Computed values

Formula  Space group  System  Functional  Remark  Gallium-69 hyperfine parameter along the principal axis of weakest coupling [MHz]  Intermediate-magnitude principal value of the ⁶⁹Ga hyperfine tensor [MHz]  Principal value of A(⁶⁹Ga) with the greatest magnitude [MHz]
monoclinic gallium oxide  -  Ga-site Li complexed with Ga-site Be, charge -2, spin 1/2, on the Ga site with 4 O at a mean 1.84 Å and the Ga site with 6 O at a mean 2.00 Å, about C1 symmetry, nucleus: Ga with 4 O at 1.82 to 1.86 Å, 3.57 Å from the atom with the most spin  HSE06  the isotropic part lacks core polarization  -6.95  -7.99  -8.19
gallium nitride (GaN)  -  N-site S complexed with Ga-site Ca, charge +1, spin 1/2, about Cs symmetry, nucleus: Ga with 4 N at 1.93 to 1.95 Å, 4.64 Å from the atom with the most spin, mean of 2 alike  HSE06  the isotropic part lacks core polarization  1.08  -8.20  -8.39
gallium arsenide (GaAs)  -  Ga on the As site complexed with As on the Ga site, charge -1, spin 1/2, about C3v symmetry, nucleus: Ga with 4 As at 2.45 to 2.46 Å, 6.11 Å from the atom with the most spin, mean of 6 alike  HSE06  this charge is never the stable one; the isotropic part lacks core polarization  64.7  65.2  69.8
aluminum nitride (AlN)  -  N vacancy complexed with Al-site Ga, charge -2, spin 1/2, about Cs symmetry, nucleus: Ga with 3 N at 2.03 to 2.06 Å, part of the defect, 2.75 Å from the atom with the most spin  HSE06  the isotropic part lacks core polarization  -56.3  -67.8  -89.3
bixbyite indium oxide  Ia-3  In-site Ga complexed with In-site Ga, charge +1, spin 1/2, on the In site with 6 O at a mean 2.18 Å and the In site with 6 O at a mean 2.19 Å, about C1 symmetry, nucleus: Ga with 5 O at 1.90 to 2.06 Å, part of the defect, 2.75 Å from the atom with the most spin  HSE06  the isotropic part lacks core polarization  -37.7  -37.8  -39.5
gallium phosphide (GaP)  -  P-site Sn, charge +1, spin 1, about C3v symmetry, nucleus: Ga with 4 P at 2.35 to 2.38 Å, 5.98 Å from the atom with the most spin, mean of 6 alike  HSE06  the ground state is unsure; the isotropic part lacks core polarization  0.73  1.04  10.9
sapphire (alumina)  -  Al-site Ga complexed with Al-site Ca, charge 0, spin 1/2, about C1 symmetry, nucleus: Ga with 5 O at 1.84 to 2.10 Å, part of the defect, 2.3 Å from the atom with the most spin  HSE06  the isotropic part lacks core polarization  -67.6  -70.7  -76.1
rutile SnO2  P42/mnm  Al on Sn's site next to Ga on Sn's site, charge -1, spin 1/2, about Cs symmetry, nucleus: Ga with 6 O at 1.95 to 2.23 Å, part of the defect, 2.23 Å from the atom with the most spin  HSE06  the isotropic part lacks core polarization  -27.7  -28.4  -29.7